First-principles data

[DD-PBE0 on HSE06 geometries] 4H-silicon carbide, substitutional P on the Si site adjacent to substitutional Cl on the C site, 4H polytype, charge -1, spin 1/2, on the hexagonal site of C and the quasi-cubic site of Si, about C1 symmetry, nucleus: C with 4 Si at 1.84 to 1.89 Å, 1.84 Å from the atom with the most spin: net spin on the atom (in its Voronoi cell) = 0.034 electrons
[r2SCAN+rVV10] hydroxylated beta-phase Ga2O3(010) carrying 5.8 on-top OH and 5.8 bridging OH per nm², etch step *Ga + *OH + HCl(g) + H2O(g) → *Ga-Cl + H2O(g) + H2O(g) (HCl turning OH into H2O, with H2O as the proton's relay), computational cell spanning 1.37 nm² in the surface plane (remark: not checked against measurements; a better way to the gas may need less): desorption energy of both gaseous products = 2.09 eV
[r2SCAN+rVV10] pristine Cu2O (111) facet, surface Cu atom (bonded to O, and to Cl of the adsorbate; 0.7 Å below the adsorbate-free surface's top heavy atom) beside reacted SiMe3Cl (split into C3H9Si (on Cu and O) and Cl (on Cu)), adsorbate coverage of 0.81 per nm² (remark: another termination may be more stable; the surface is metastable, as it has a lower form; includes a rearrangement of the slab; other products may be lower): bond length Cu-O = 1.85 Å, bond length Cu-Cl (to the adsorbate) = 2.10 Å
[harmonic transition-state theory on r2SCAN+rVV10//rev-vdW-DF2] reaction Rh(acac)(CO)2* + H* → Rh(CO)2* + Hacac* on Rh(100), Hacac: acetylacetone (enol), acac: acetylacetonate (remark: the same calculation in rev-vdW-DF2 missed its lab check on barriers; DFT didn't follow the whole path): log10 of the forward rate constant in s⁻¹ (200 °C, per site at unit coverages) = -3.4, log10 of the forward rate constant in s⁻¹ (300 °C, per site at unit coverages) = -0.4, log10 of the forward rate constant in s⁻¹ (400 °C, per site at unit coverages) = 1.8, log10 of the backward rate constant in s⁻¹ (300 °C, per site at unit coverages) = 2.7
[hybrid DFT (HSE06)] orthorhombic hafnium oxide [Pca21], substitutional Zr on the Hf site adjacent to substitutional Y on the Hf site, charge +1, spin 1, about C1 symmetry, nucleus: O with 3 Hf at 2.13 to 2.27 Å and 1 O at 2.34 Å, with the most spin (remark: the electron may be partly the host's own): isotropic ¹⁷O hyperfine coupling a = -27.6 MHz, axial ¹⁷O hyperfine coupling b (A∥ = a + 2b) = -45.8 MHz, quadrupole coupling eQVzz/h of ¹⁷O = -8.95 MHz, field-gradient asymmetry η = 0.05, net spin on the atom (in its Voronoi cell) = 0.586 electrons, net s spin on the atom (in its PAW sphere) = 0.011 electrons
[r2SCAN ΔSCF on HSE06 geometries] amorphous ZrO2 on an amorphous Al2O3 substrate, O atom (bonded to 3 Al at 1.78 to 1.95 Å; 2.8 Å from the defect's centre; 2.8 Å into the amorphous Al2O3 from the interface) at an O vacancy (charge 0; 4.2 Å into the amorphous Al2O3 from the interface) in a stack (remark: atoms' shifts narrowly missed their lab check; one small model of the interface; includes this model's interface dipole): core-level O 1s binding-energy shift (relative to the mean line inside the amorphous ZrO2 without the defect) = 0.87 eV
[DD-r2SCAN] gallium nitride, N self-interstitial adjacent to substitutional Fe on the Ga site, N↑ − N↓ equivalent to 4 μB at q = +2 and 3 μB at q = +1 (remark: may be a broken-symmetry spin state): transition level above valence band (+2/+1) = 0.41 eV, transition level below conduction band (+2/+1) = 3.28 eV
[r2SCAN+rVV10] amorphous SiO2 slab terminated with OH at an areal density of 4.1 nm⁻², etch step (*O)2SiF2 + HCl(g) + NH3(g) → (*O)SiClF2 + *OH + NH3(g) (HCl breaking the Si-O back bond, with NH3 as the proton's relay; once the site has reacted with 1 HF), central Si with r(Si–F) = 1.57, 1.58 Å and r(Si–O) = 1.60, 1.61 Å before reaction, scissile bond 1.61 Å, A_cell = 1.45 nm² (remark: not checked against measurements; a proton is already shared or passed in the adsorbed state; one patch of a glass that a learned potential made; one site of one small amorphous model; the surface is metastable, as it has a lower form): co-adsorption energy of both molecules before reaction (negative if bound) = -2.08 eV